Computed values

C15 HfV₂, neutral vacant hafnium site, V-rich environment, 24 atoms per supercell; r²SCAN; ΔE_f: 3.13 eV